DFT results

a-InGaZnO4 obtained at a quenching rate of 270 K ps⁻¹, Ga atom (bonded to 5 O at 1.86 to 2.19 Å), defect-free, quenched sample 2
functional: LAK on r2SCAN geometries
remark: such values missed their lab check; a learned potential made the glass
⁷¹Ga C_Q: 20.3 MHz